Computed values

| crystal | system | method | remark | result |
|---|---|---|---|---|
| Mo(CH2CHCH2)(CO)2_ads on molybdenum (110) | - | rev-vdW-DF2 | - | longest carbon-carbon bond length in the adsorbate 1.48 angstrom; longest carbon-oxygen bond length in the adsorbate 1.36 angstrom |
| cyclo[CH2CH2CH2CH2CH2] adsorbed on N/Ti-terminated TiN(100) | - | rev-vdW-DF2 | - | longest carbon-carbon bond length in the adsorbate 1.55 angstrom |
| C6H6 on the Al-terminated (110) surface of Al3Ti | - | rev-vdW-DF2 | - | longest carbon-carbon bond length in the adsorbate 1.40 angstrom |
| Ru(acac)3 adsorbed on Ru(0001) precovered with 15.7 Si per nm² | 1.59 nm² cell, acac: acetylacetonate | rev-vdW-DF2 | the search may have missed a lower arrangement of the layer | longest carbon-carbon bond length in the adsorbate 1.50 angstrom; longest ruthenium-oxygen bond length in the adsorbate 2.01 angstrom; longest carbon-oxygen bond length in the adsorbate 1.29 angstrom |
| Si(CH3)2(OC(CF3)(CHC(CF3)(O))) adsorbed on Ir(111) | - | rev-vdW-DF2 | - | longest carbon-carbon bond length in the adsorbate 1.54 angstrom; longest carbon-fluorine bond length in the adsorbate 1.36 angstrom |